DFT results

compound & symmetry & system & method & remark & result \\
\hline
Mo2S3Te & - & two-dimensional structure & DFT (PBEsol) & - & CBM depth below vacuum 3.87 eV \\
BiPd & P63/mmc & Sb substituting for Bi, 25% Sb & r2SCAN meta-GGA & - & a-axis length 4.225 Å; c-axis lattice parameter 5.741 Å; avg. dopant–NN distance (6 neighbors) 2.800 Å; volume change per atom -2.217 % \\
orthorhombic anhydrous calcium sulfate (CaSO4) & Pmn2_1 & neutral oxygen monovacancy (site 1 of 3), pure-element reservoirs, 24-atom supercell & r²SCAN+D3(BJ)-ATM & doubtful: it includes the strain energy of another functional's geometry & formation enthalpy 3.26 eV \\
orthorhombic In2Ga2AsN3 & Fmm2 & - & DFT (PBEsol) & - & mean atomic volume 15.8 A^3/atom \\
CGeSi6 & P3m1 & (11-20) surface, 7.4 Å film & DFT (PBEsol) & - & CBM depth below vacuum 4.35 eV \\
GeBi2S2Te2 & R3m & - & rev-vdW-DF2 & - & E_form -0.29 eV atom⁻¹ \\
orthorhombic nickel monogermanide (010) surface & - & 3.5 Å thick film & DFT (PBE) & - & γ_surf 1.17 J/m^2 \\
ZrAlC2 & P4/mmm & - & DFT (PBE) & - & computed energy gap 0.00 eV \\